First-principles data

triclinic Ge6Si (#1), Al dopant on a Ge site (site 1 of 12), 1 out of 24 by DFT (LDA) (remark: doubtful) → substitution energy 0.41 eV
hexagonal Bi2Li3Na3 (#187), Se dopant on a Bi site (next to 2 Li and 9 Na), 1 out of 6 by PET-OMat-S+D3(BJ) (machine-learned potential) → substitution energy -1.77 eV
InTe, Cd dopant on an In site in a sheet, 1 out of 18 by PET-OMat-S (machine-learned potential) → substitution energy 0.32 eV
tetragonal AgInS2, Pb dopant on an Ag site, 1 out of 8 by DFT (r2SCAN) → substitution energy 0.99 eV
monoclinic PdPtS2Te2 (#6), Cl dopant on a S site (next to 2 Pd and 1 Pt), 1 out of 8 by optB88-vdW (remark: doubtful: it includes the strain energy of another functional's geometry) → substitution energy -0.28 eV
trigonal Al3N4Y (#156), S dopant on a N site (site 2 of 4), 1 out of 16 by DFT (r2SCAN) (remark: doubtful: it includes the strain energy of another functional's geometry) → substitution energy 2.56 eV
trigonal Al3AsNP (#156), Si dopant on a P site, 1 out of 4 by MACE-MPA-0+D3(BJ) (machine-learned potential) → substitution energy 2.47 eV
InGaN2 (P3m1), P substituting for N (site 3 of 6), 1 in 18 by PET-OMat-S (machine-learned potential) → substitution energy 0.72 eV
rhombohedral CuInSTe (#160), Pt dopant on a Cu site, 1 out of 7 by SevenNet-0 (machine-learned potential) → substitution energy -0.21 eV
trigonal CTaW (#156), B dopant on a C site, 1 out of 9 by SCAN (remark: doubtful: it includes the strain energy of another functional's geometry) → substitution energy -0.09 eV
Cd4Se3Te (P3m1), Sb substituting for Cd (site 2 of 4), 1 in 16 by PET-OMat-S (machine-learned potential) → substitution energy 1.69 eV
monoclinic HfN5Ti4 (#12), O dopant on a N site (next to 2 Hf and 4 Ti), 1 out of 15 by DFT (PBE) → substitution energy -1.61 eV
C15 CaNi2 (Fd-3m), Sr substituting for Ca, 1 in 8 by PET-MAD-S 1.6 (machine-learned potential) → substitution energy 0.63 eV
monoclinic IrSi4Ti3 (#6), Ge dopant on a Si site (site 1 of 4), 1 out of 16 by DFT (r2SCAN) (remark: doubtful: it includes the strain energy of another functional's geometry) → substitution energy 0.47 eV
trigonal CGeSi2 (#156), B dopant on a C site, 1 out of 9 by rVV10 (remark: doubtful: it includes the strain energy of another functional's geometry) → substitution energy -1.63 eV
BiRuO3 (R3c), Hf substituting for Bi, 1 in 6 by DFT (r2SCAN) (remark: doubtful: it includes the strain energy of another functional's geometry) → substitution energy -5.97 eV